According to DFT-r2SCAN, polar orthorhombic (Pca21) Hf0.5Zr0.5O2 with Y on 6.25% of the cation sites and compensating vacancies on 1.56% of the O sites ((001) film at -2% biaxial strain, one quasi-random Hf15Zr15Y2O63 cell, uniform polarization reversal with oxygen crossing the cation planes, through Pbcm) (remark: not checked against measurements) has a transition-state energy for polarization switching, relative to the initial polar state of 146.6 meV per formula unit, an energy difference between the reversed and initial states at fixed dopant positions of 2.9 meV per formula unit and a half the switched polarization along c of 66.6 μC/cm².
At the r2SCAN+rVV10 level, polar orthorhombic (Pca21) HfO2 with Pb on 9.38% of the cation sites and compensating vacancies on 4.69% of the O sites (stress-free, one quasi-random Hf29Pb3O61 cell, lowest unconstrained path found for polarization reversal in 32 formula units) (remark: not checked against measurements) shows a transition-state energy for polarization switching, relative to the initial polar state of 51.4 meV per formula unit.
At the DFT-r2SCAN level, wurtzite GaN co-doped with Mg (8.33% of cation sites) and Zr (8.33% of cation sites) (zero stress, one Ga$_{40}$Mg$_{4}$Zr$_{4}$N$_{48}$ SQS supercell, coherent switching path through the planar layered-hexagonal structure) (remark: not checked against measurements) shows a transition-state energy for polarization switching, relative to the initial polar state of 346.5 meV per formula unit, an energy difference between the reversed and initial states at fixed dopant positions of 3.0 meV per formula unit and a half the switched polarization along c of 125.5 μC/cm².
At the DFT-r2SCAN level, the polar o-phase of Hf$_{0.5}$Zr$_{0.5}$O$_{2}$ (Pca2₁) (biaxially strained (-3%) (111) film, single Hf$_{16}$Zr$_{16}$O$_{64}$ SQS, coherent polarization reversal through the tetragonal structure) (remark: not checked against measurements; the tetragonal structure is distorted) shows a transition-state energy for polarization switching, relative to the initial polar state of 33.7 meV per formula unit and a half the switched polarization along c of 57.9 μC/cm².
According to HSE06 on r2SCAN+rVV10 geometries, polar orthorhombic (Pca21) ZrO$_{2}$ with Ba on 6.25% of the cation sites and compensating vacancies on 3.12% of the O sites (zero pressure, single Zr$_{30}$Ba$_{2}$O$_{62}$ SQS realization, uniform (no nucleation or domain walls) switching via Pbcm with through-plane O displacement past the cations) (remark: not checked against measurements) has a transition-state energy for polarization switching, relative to the initial polar state of 136.2 meV per formula unit.
According to DFT-r2SCAN, polar orthorhombic (Pca21) HfO2 with Be on 9.38% of the cation sites and compensating vacancies on 4.69% of the O sites (stress-free, one quasi-random Hf29Be3O61 cell, uniform polarization reversal with oxygen crossing the cation planes, through Pbcm) (remark: not checked against measurements; the polar phase is strongly distorted; a more distorted form of the stress-free polar phase is lower; includes an atom's hop to another site) has a transition-state energy for polarization switching, relative to the initial polar state of 138.7 meV per formula unit, an energy difference between the reversed and initial states at fixed dopant positions of 19.3 meV per formula unit and a half the switched polarization along c of 74.6 μC/cm².
At the DFT-PBEsol level, the polar Pca2₁ phase of Hf$_{0.5}$Zr$_{0.5}$O$_{2}$ with 3.12 cat.% Ga and 3.12 cat.% Ta (zero stress, single Hf$_{15}$Zr$_{15}$GaTaO$_{64}$ SQS cell, homogeneous polarization switching with polar and spacer layers interchanged) (remark: not checked against measurements; another path to the same state is lower) shows a transition-state energy for polarization switching, relative to the initial polar state of 76.4 meV per formula unit.
At the DFT (LDA) level, polar orthorhombic (Pca21) Hf$_{0.5}$Zr$_{0.5}$O$_{2}$ with Ce on 9.38% of the cation sites (0 GPa, one Zr$_{15}$Hf$_{14}$Ce$_{3}$O$_{64}$ quasirandom supercell, lowest of the unconstrained ferroelectric switching paths found, 32 formula units) (remark: not checked against measurements; may be too low; the saddle is unconfirmed) shows a transition-state energy for polarization switching, relative to the initial polar state of 31.8 meV per formula unit.